Simulation summary

## monoclinic Tl₂Hg₃SeS₃ (space group Cc, No. 9), ISPIN = 1
r2SCAN+rVV10 results
calculated smallest direct band-gap energy Eg,dir: 1.86 eV

## ThBeBH (space group P3m1)
r2SCAN meta-GGA results
calculated smallest direct band-gap energy Eg,dir: 0.79 eV

## orthorhombic BaVO₃F (space group Pnma, No. 62)
HSE06 hybrid DFT results
calculated smallest direct band-gap energy Eg,dir: 4.59 eV

## tetragonal MgHg₂MnTe₄ (space group I4̄2m, No. 121)
HSE06 hybrid DFT results
calculated smallest direct band-gap energy Eg,dir: 1.39 eV